Simulation summary

NbCuZn (space group No. 187), lattice parameters set to NbIrZn values
functional: PET-MAD-S 1.6 (machine-learned potential)
remark: without LO-TO splitting
top optical phonon: 216 cm-1

WSi2C3 (space group No. 44), uniaxially strained by +1.5% along [001], zero transverse strain
functional: r2SCAN meta-GGA
remark: without LO-TO splitting
top optical phonon: 761 cm-1

La3CuSnSe7 (space group No. 173)
functional: r2SCAN meta-GGA
remark: without LO-TO splitting
top optical phonon: 261 cm-1

L12 Fe3Ga, [001]–[110] shear strain: +3%
functional: PET-OMat-S (machine-learned potential)
remark: without LO-TO splitting
top optical phonon: 283 cm-1

IrIn6 (space group No. 123)
functional: r2SCAN meta-GGA
remark: without LO-TO splitting
top optical phonon: 158 cm-1

Rb2SnH6 (space group No. 164)
functional: HSE06 hybrid DFT
remark: without LO-TO splitting
top optical phonon: 1598 cm-1

RbCsGaF5 (space group No. 47)
functional: DFT (PBEsol)
remark: without LO-TO splitting
top optical phonon: 498 cm-1

Mg3SSe2 (space group No. 71), +1% biaxial strain parallel to (001)
functional: r2SCAN meta-GGA
remark: without LO-TO splitting
top optical phonon: 258 cm-1